Calculated properties

| Formula | Space group | System | Theory | Volume [Å³/atom] |
|---|---|---|---|---|
| BaRh3Sn2 | P6/mmm | -1% biaxial strain in the (11-20) plane | SevenNet-0 (machine-learned potential) | 21 |